| crystal | symmetry | method | result |
|---|---|---|---|
| cristobalite SiO₂ | No. 92 | r²SCAN | phonon-induced slope of Eg(T) at 300 K without thermal expansion -0.82 meV/K; band gap ZPR at fixed lattice parameters -643 meV; electron-phonon renormalization of the band gap at 300 K (fixed lattice) -792 meV |
| Zn8TeSe7 | F-43m | r²SCAN | temperature coefficient of the band gap at 300 K -0.39 meV/K; ΔEg(ZPR) -75 meV; vibrational correction to the energy gap at 300 K including zero-point motion -157 meV; Eg(300 K) − Eg(0 K) -82 meV; average electronic dielectric constant 6.60 |
| monoclinic Cu₂CdGeTeS₃ | No. 8 | r²SCAN | temperature coefficient of the band gap at 300 K -0.27 meV/K; ΔEg(ZPR) -65 meV; vibrational correction to the energy gap at 300 K including zero-point motion -113 meV; Eg(300 K) − Eg(0 K) -48 meV; average electronic dielectric constant 9.60 |
| CuGaSiSe4 | I-4 | r²SCAN | thermal-expansion term (dE_g/dT)_TE at 300 K -0.12 meV/K; thermal-expansion term of the zero-point band-gap renormalisation -19 meV; thermal expansion (TE) correction to the static-lattice bandgap at 300 K -41 meV |
| hexagonal InGaO₃ | - | r²SCAN | phonon-induced slope of Eg(T) at 300 K without thermal expansion -0.65 meV/K; band gap ZPR at fixed lattice parameters -378 meV; electron-phonon renormalization of the band gap at 300 K (fixed lattice) -479 meV |
| 2H-SiC | P63mc | r²SCAN | thermal-expansion term (dE_g/dT)_TE at 300 K -0.01 meV/K; thermal-expansion term of the zero-point band-gap renormalisation 6 meV; thermal expansion (TE) correction to the static-lattice bandgap at 300 K 5 meV |
| orthorhombic CaSc₂O₄ | No. 62 | r²SCAN | temperature coefficient of the band gap at 300 K -0.32 meV/K; ΔEg(ZPR) -470 meV; vibrational correction to the energy gap at 300 K including zero-point motion -506 meV; Eg(300 K) − Eg(0 K) -36 meV; average electronic dielectric constant 4.20 |
| zinc blende AlP | - | r²SCAN | thermal-expansion term (dE_g/dT)_TE at 300 K 0.02 meV/K; thermal-expansion term of the zero-point band-gap renormalisation 9 meV; thermal expansion (TE) correction to the static-lattice bandgap at 300 K 10 meV |
| triclinic ordered Hf₀.₈₇₅Zr₀.₁₂₅O₂ | No. 1 | r²SCAN | phonon-induced slope of Eg(T) at 300 K without thermal expansion -0.71 meV/K; band gap ZPR at fixed lattice parameters -532 meV; electron-phonon renormalization of the band gap at 300 K (fixed lattice) -643 meV |
| rhombohedral B₄C | - | r²SCAN | thermal-expansion term (dE_g/dT)_TE at 300 K 0.00 meV/K; thermal-expansion term of the zero-point band-gap renormalisation 4 meV; thermal expansion (TE) correction to the static-lattice bandgap at 300 K 4 meV |
| triclinic MgGaAlTe₃Se | No. 1 | r²SCAN | phonon-induced slope of Eg(T) at 300 K without thermal expansion -0.64 meV/K; band gap ZPR at fixed lattice parameters -94 meV; electron-phonon renormalization of the band gap at 300 K (fixed lattice) -234 meV |
| 1T-PtS2 | P-3m1 | r²SCAN | phonon-induced slope of Eg(T) at 300 K without thermal expansion -0.31 meV/K; band gap ZPR at fixed lattice parameters -50 meV; electron-phonon renormalization of the band gap at 300 K (fixed lattice) -114 meV |
| orthorhombic ordered Mg₀.₅Cd₀.₅Te | No. 31 | r²SCAN | thermal-expansion term (dE_g/dT)_TE at 300 K -0.09 meV/K; thermal-expansion term of the zero-point band-gap renormalisation -16 meV; thermal expansion (TE) correction to the static-lattice bandgap at 300 K -33 meV |
| monoclinic MgZn₂O₃ | No. 9 | r²SCAN | temperature coefficient of the band gap at 300 K -0.49 meV/K; ΔEg(ZPR) -321 meV; vibrational correction to the energy gap at 300 K including zero-point motion -400 meV; Eg(300 K) − Eg(0 K) -79 meV; average electronic dielectric constant 3.70 |
| cubic ordered Mg₀.₇₅Cd₀.₂₅Te | No. 215 | r²SCAN | phonon-induced slope of Eg(T) at 300 K without thermal expansion -0.63 meV/K; band gap ZPR at fixed lattice parameters -84 meV; electron-phonon renormalization of the band gap at 300 K (fixed lattice) -231 meV |
| TeO3 | R-3c | r²SCAN | thermal-expansion term (dE_g/dT)_TE at 300 K -0.19 meV/K; thermal-expansion term of the zero-point band-gap renormalisation -76 meV; thermal expansion (TE) correction to the static-lattice bandgap at 300 K -103 meV |
| skutterudite IrSb₃ | - | r²SCAN | phonon-induced slope of Eg(T) at 300 K without thermal expansion -0.17 meV/K; band gap ZPR at fixed lattice parameters -23 meV; electron-phonon renormalization of the band gap at 300 K (fixed lattice) -61 meV |
| orthorhombic ordered Hf₀.₅Zr₀.₅O₂ | No. 65 | r²SCAN | thermal-expansion term (dE_g/dT)_TE at 300 K -0.03 meV/K; thermal-expansion term of the zero-point band-gap renormalisation -18 meV; thermal expansion (TE) correction to the static-lattice bandgap at 300 K -20 meV |
| post-perovskite CaSnO₃ | - | r²SCAN | phonon-induced slope of Eg(T) at 300 K without thermal expansion -0.77 meV/K; band gap ZPR at fixed lattice parameters -504 meV; electron-phonon renormalization of the band gap at 300 K (fixed lattice) -624 meV |